{"compound": "gaseous WCl4(NHMe)", "system": "name: tetrachloro(methylamido)tungsten", "method": "ωB97M-V//ωB97X-D3(BJ)", "remark": "not checked against measurements", "adiabatic ionization energy [eV]": 8.35}
{"compound": "gas-phase dissociation PMe2(NCO) → PMe2 + NCO", "method": "PBE0-D3(BJ)//ωB97X-D3(BJ)", "remark": "not checked against measurements", "bond dissociation energy at 0 K [eV]": 3.83}
{"compound": "the aqueous reaction CH3C(O)OOH + SiHF2(SiH3) → CH3COOH + SiHF2(OSiH3)", "system": "undissociated molecules at 1 mol/L in pure water, no explicit solvent", "method": "DLPNO-CCSD(T)/CBS//B3LYP-D4 plus ωB97M-V/SMD solvation", "remark": "checked against only a few measurements", "Gibbs energy of reaction at 25 °C [kJ/mol]": -564.6}
{"compound": "the reactant complex of the gas-phase reaction HfCpCl3 + Si(OH)2(OSiH3)2 → Hf(OSi(OH)(OSiH3)2)Cl3 + CpH", "system": "singlet; second reactant: a molecular model of a geminal silanol; surface modeled: silica", "method": "ωB97M-V//ωB97X-D3(BJ)", "remark": "not checked against measurements", "enthalpy at 298 K relative to the separated reactants [kJ/mol]": -68.6}
{"compound": "glassy Ga2O3", "system": "Ga atom (bonded to 4 O at 1.80 to 1.86 Å), defect-free, quenched sample 2", "method": "r2SCAN", "remark": "such values missed their lab check; a learned potential made the glass", "quadrupole coupling C_Q of ⁷¹Ga [MHz]": 11.2, "field-gradient asymmetry η": 0.52}
{"compound": "two-atom system of uncharged Zn and Lu in free space", "system": "lowest electronic state found, head-on collision, by centre-of-mass energy", "method": "scalar-relativistic PBE0", "remark": "not checked against measurements", "distance of closest approach (at 1000 eV) [Å]": 0.650, "distance of closest approach (at 3000 eV) [Å]": 0.4743}
{"compound": "clean GaAs(110)", "system": "reaction N (adatom) + As (top layer) → N (top layer) + As (adatom) (an adatom's exchange into the top layer), 1.35 nm² cell", "method": "r2SCAN+rVV10", "remark": "not checked against measurements", "activation barrier (from an intermediate) [eV]": 1.39, "reverse barrier [eV]": 1.50}
{"compound": "gaseous IrO2Cl", "system": "name: chlorodioxoiridium", "method": "ωB97M-V//ωB97X-D3(BJ)", "Ir 5d share of the orbital emptied by vertical ionization [%]": 43, "Cl 3p share of the orbital emptied by vertical ionization [%]": 38, "O 2p share of the orbital emptied by vertical ionization [%]": 18, "root-mean-square radius of the orbital emptied by vertical ionization [Å]": 1.7}
{"compound": "TS of the protolysis SiH4(g) + HCl(g) → SiH3Cl(g) + H2(g)", "system": "singlet path", "method": "ωB97X-D3(BJ)", "magnitude of the imaginary frequency [cm-1]": 947, "Si-H distance (additional bond between the two reactants) [Å]": 1.81, "Si-H Mayer bond order (additional bond between the two reactants)": 0.22, "total Hirshfeld charge on the first reactant's atoms [e]": 0.20}
{"compound": "single copper adatom on Cu(111) under a 1.5% biaxial tensile strain", "method": "transition-state theory on RPBE with r2SCAN+rVV10's prefactor", "remark": "not checked against measurements; only a scale, as the barrier is under 3 kT", "rate per path of hopping in the easiest direction (25 °C) [s⁻¹]": 2.2e+11, "rate per path of hopping in the easiest direction (100 °C) [s⁻¹]": 3.5e+11, "rate per path of hopping in the easiest direction (250 °C) [s⁻¹]": 5.8e+11, "rate per path of hopping in the easiest direction (400 °C) [s⁻¹]": 7.6e+11}
{"compound": "tmeda adsorbed on Ni/Si-terminated NiSi(111)", "system": "tmeda: tetramethylethylenediamine", "method": "detailed balance with unit sticking on optB88-vdW//rev-vdW-DF2", "remark": "the same calculation in rev-vdW-DF2 missed its lab check on binding energies", "log10 of the desorption rate constant in s⁻¹ (200 °C)": 1.6, "log10 of the desorption rate constant in s⁻¹ (300 °C)": 4.6, "log10 of the desorption rate constant in s⁻¹ (400 °C)": 6.7}
{"compound": "monoclinic (P21/c) HfO2 with Sc on 12.5% of the cation sites and compensating vacancies on 3.12% of the O sites", "system": "stress-free, one quasi-random Hf28Sc4O62 cell", "method": "HSE06 on r2SCAN+rVV10 geometries", "remark": "not checked against measurements", "highest filled level relative to the polar Pca21 phase's (aligned at the anions) [eV]": 0.06, "lowest empty level relative to the polar Pca21 phase's (aligned at the anions) [eV]": -0.27}
{"compound": "Pca2_1 Hf0.5Zr0.5O2 (100) slab in vacuum (12 cation layers)", "system": "polar axis c, Hf and Zr in alternate planes, bare", "method": "r2SCAN+rVV10", "remark": "not checked against measurements", "mean bond length of O bound to 2 cations (at the polarization's positive face) [Å]": 2.02, "mean Bader charge of O bound to 2 cations (at the polarization's positive face) [e]": -1.27, "mean bond length of O bound to 3 cations (at the polarization's positive face) [Å]": 2.08, "mean Bader charge of O bound to 3 cations (at the polarization's positive face) [e]": -1.31, "mean bond length of O bound to 4 cations (at the polarization's positive face) [Å]": 2.23, "mean Bader charge of O bound to 4 cations (at the polarization's positive face) [e]": -1.34}
{"compound": "gas-phase reaction Zr(OEt)4 → Zr(OH)(OEt)3 + C2H4", "method": "PBE0-D3(BJ)", "magnitude of the transition state's imaginary frequency [cm-1]": 1977, "C-H distance in the transition state (breaking bond) [Å]": 1.415, "O-C distance in the transition state (breaking bond) [Å]": 1.847, "O-H distance in the transition state (forming bond) [Å]": 1.242}
{"compound": "one He atom on free-standing graphene with a six-atom hole (one ring)", "system": "at the transition state for passing through", "method": "r2SCAN+rVV10", "harmonic wavenumber of the guest with the sheet held still (highest mode) [cm-1]": 186, "harmonic wavenumber of the guest with the sheet held still (2nd highest mode) [cm-1]": 150, "imaginary wavenumber along the path with the sheet held still [cm-1]": 127}
{"compound": "bixbyite In₂O₃", "system": "Er-on-In substitution, 1 × 10²⁰ cm⁻³ neutral defects on C2 indium sites", "method": "HSE06 (partly with r2SCAN force constants) + T-matrix and Boltzmann transport", "remark": "the same calculation in r2SCAN missed its lab check", "lattice thermal conductivity at 200 K [W/(m K)]": 20.5, "lattice thermal conductivity at 400 K [W/(m K)]": 8.98, "lattice thermal conductivity at 600 K [W/(m K)]": 6.06}